1. wurtzite-derived N2SiZn, neutral Si vacancy, μ_Si at the Si-rich limit: DFT (r2SCAN) formation energy 11.0 eV
2. zinc-blende InP, neutral In vacancy, μ_In at the In-rich limit: r²SCAN+rVV10 (remark: ends as P on In's site beside a vacancy of P) formation energy 4.0 eV
3. Cu3Ga2(SeO3)6 in P21/c, neutral Ga vacancy, Ga-rich: DFT (r2SCAN) (remark: ends as Cu on Ga's site, 4.5 Å from a vacancy of Cu) formation energy 7.2 eV
4. CaCu2O4 in I41/a, neutral O vacancy, O-rich: DFT (r2SCAN) formation energy 2.1 eV
5. PtAg3 in Pm-3m, neutral Ag vacancy, Ag-rich: DFT (r2SCAN) (remark: ends as Pt on Ag's site, 5.0 Å from a vacancy of Pt) formation energy 0.9 eV
6. 19H-CSi in P3m1, No. 156, neutral Si vacancy, Wyckoff position 1c at (2/3, 1/3, 0.95), Si-rich limit: DFT (r2SCAN) formation energy 7.5 eV
7. Ru3Al2B2 in Cmmm, neutral Al vacancy, Al-rich: DFT (r2SCAN) (remark: ends as B on Al's site, 3.9 Å from a vacancy of B) formation energy 0.8 eV
8. CaGaN in P4/nmm, No. 129, neutral Ca vacancy, μ_Ca at the Ca-rich limit: DFT (r2SCAN) (remark: ends as Ga on Ca's site, 4.2 Å from a vacancy of Ga) formation energy 4.2 eV